Calculations on rhombohedral LaSiTe3 in R-3 with r2SCAN+rVV10 yield a density of 5.08 g/cm³, an energy above competing phases of 92 meV/atom and a cohesive energy of 4.23 eV/atom.
Calculations on rhombohedral Cd6RhCl3 in R-3c with r2SCAN+rVV10 yield a density of 5.96 g/cm³, a cohesive energy of 2.11 eV/atom and a states at Fermi level of 0.085 per eV per atom.
Calculations on orthorhombic B3O4F in Cmc2_1 with r2SCAN+rVV10 yield a density of 2.05 g/cm³, an energy above competing phases of 31 meV/atom and a cohesive energy of 6.52 eV/atom.
Calculations on rhombohedral CsRb2YF6 in R3 with r2SCAN yield a density of 3.86 g/cm³, an energy above competing phases of 11 meV/atom and a cohesive energy of 4.71 eV/atom.
Calculations on Y2Cu2O5 in P21212 with r2SCAN yield a density of 5.39 g/cm³ and a cohesive energy of 5.82 eV/atom.
Calculations on U3Co3Sb4 in I-43d with r2SCAN yield a density of 11.09 g/cm³, an energy above competing phases of -6 meV/atom, a cohesive energy of 4.55 eV/atom and a states at Fermi level of 0.37 per eV per atom.
With r2SCAN, we obtain for tetragonal CeRu2B2C in I4/mmm (spin-unpolarized) a density of 8.29 g/cm³, a cohesive energy of 6.49 eV/atom and a states at Fermi level of 0.763 per eV per atom.
Calculations on Ba2AuSb in Fm-3m with r2SCAN yield a density of 6.97 g/cm³, an energy above competing phases of 16 meV/atom and a cohesive energy of 3.63 eV/atom.
Calculations on Co7Mn2Se8 in R3m with r2SCAN yield a density of 5.66 g/cm³, a cohesive energy of 3.85 eV/atom and a states at Fermi level of 0.235 per eV per atom.
Calculations on cubic Co2Zn3 in P4_132 with r2SCAN yield a density of 8.40 g/cm³, an energy above competing phases of -23 meV/atom, a cohesive energy of 2.84 eV/atom and a states at Fermi level of 0.46 per eV per atom.
With PBE, we obtain for trigonal SrIr2P2 in P3_221 a density of 9.38 g/cm³, an energy above competing phases of -91 meV/atom and a cohesive energy of 5.56 eV/atom.
With r2SCAN+rVV10, we obtain for Ca3Bi6Te2Cl8 in P-3m1 (no spin) a density of 5.32 g/cm³ and a cohesive energy of 3.46 eV/atom.
With r2SCAN+U, we obtain for tetragonal Sr5La2Mn2O10 in I4/mmm a density of 5.50 g/cm³, an energy above competing phases of 102 meV/atom and a states at Fermi level of 0.05 per eV per atom.
Calculations on rhombohedral H3POF6 in R3 with PBE yield a density of 1.90 g/cm³, an energy above competing phases of -14 meV/atom and a cohesive energy of 3.87 eV/atom.
With r2SCAN, we obtain for trigonal Li9Ta3N8 in P-3m1 a density of 6.50 g/cm³, an energy above competing phases of 86 meV/atom and a cohesive energy of 4.83 eV/atom.
Calculations on monoclinic MgMn2P2 in P2_1/m with r2SCAN+rVV10 yield a density of 3.64 g/cm³, an energy above competing phases of 81 meV/atom and a cohesive energy of 3.75 eV/atom.
With PBE, we obtain for tetragonal CsCuZnTe2 in I-4m2 a density of 5.57 g/cm³ and a cohesive energy of 2.58 eV/atom.
With optB86b-vdW, we obtain for SrBiO2Br in I4mm a density of 6.50 g/cm³ and an energy above competing phases of 41 meV/atom.
Calculations on CuBe4Al in R-3m with r2SCAN yield a density of 3.70 g/cm³, an energy above competing phases of 11 meV/atom, a cohesive energy of 3.87 eV/atom and a states at Fermi level of 0.12 per eV per atom.
With r2SCAN+rVV10, we obtain for TlCl2 in R3m a density of 3.85 g/cm³ and a cohesive energy of 2.59 eV/atom. In experiments on TlCl2 (scheelite type, I41/a), the density is 4.64 g/cm³.
Calculations on LaCrSb3 in Pbcm with PBE yield a density of 7.12 g/cm³, an energy above competing phases of 30 meV/atom, a cohesive energy of 3.79 eV/atom and a states at Fermi level of 0.48 per eV per atom.
Calculations on monoclinic MgSiO2(OH)2 in Pm with r2SCAN+D3 yield a density of 3.45 g/cm³. Experiment gives MgSiO2(OH)2 (phase H, Pnnm) a density of 3.47 g/cm³.
With r2SCAN, we obtain for rhombohedral LiFe3O6 in R3 a density of 4.77 g/cm³ and a cohesive energy of 4.86 eV/atom.
With r2SCAN, we obtain for LaPtSi in P63/mmc a density of 8.94 g/cm³, an energy above competing phases of 30 meV/atom, a cohesive energy of 5.98 eV/atom and a states at Fermi level of 0.81 per eV per atom.